First-principles data

Sr3VMnO8 (R3m), under biaxial strain of +2% in the (0001) plane | LDA+U | net moment 0.15 μB per atom
Mo2CoNi2 (I4mm) | MACE-MPA-0 (machine-learned potential) (remark: without LO-TO splitting) | top optical phonon 232 cm⁻¹